First-principles data

MACE-MPA-0 (machine-learned potential) run on ordered TlBr0.75Cl0.25 (space group Pm-3m, cubic) finished: mixing energy relative to TlBr and TlCl in the Fm-3m structure = 3.722 meV/atom